With LDA, we obtain for Al5 Co1 Rh4 (P4/m, #83) a D(E) averaged from about 0.2 eV below to about 0.2 eV above E_F of 0.330 states/eV per atom.
Calculations on Si1 Ta2 (I4/mcm, #140) ((001) biaxial strain, ε = -3%) with PET-OMAD-S (machine-learned potential) (remark: without LO-TO splitting) yield a highest-frequency Γ mode without LO–TO splitting of 423 cm⁻¹.
With PBEsol, we obtain for Al5 Ni1 Ru4 (P4/mmm, #123) a D(E) averaged from about 0.2 eV below to about 0.2 eV above E_F of 0.634 states/eV per atom, a G_Hill of 109.1 GPa, an E_Hill of 278.7 GPa, an elastic tensor component C11 of 315.3 GPa, an elastic tensor component C12 of 157.6 GPa and an elastic tensor component C13 of 147.9 GPa.
With PBEsol, we obtain for Nb1 Pd1 W1 Zr1 (Immm, #71) (ε_[010] = +1%, uniaxial) a calculated energy gap of 0.00 eV.
Calculations on F4 Li1 Rh1 (Cmmm, #65) with HSE06+D3(BJ) yield a calculated energy gap of 3.64 eV.
With MACE-MPA-0 (machine-learned potential), we obtain for B1 Ga2 In1 P4 (R3m, #160) a volume per atom of 19.9 Å3/atom.
Calculations on In3 P2 Sb1 (P-4m2, #115) with HSE06 yield a calculated energy gap of 0.52 eV.
Calculations on Cl2 Pt1 S2 (C2/m, #12) with LDA yield a volume per atom of 19.6 Å3/atom.